compound; space group; method; n-type doping limit below the conduction-band bottom [eV]; p-type doping limit above the valence-band top [eV]
Cu2ZnSnTe2Se2; C2; the study of doping limits (r2SCAN, against HSE06's band edges); 0.30; -0.07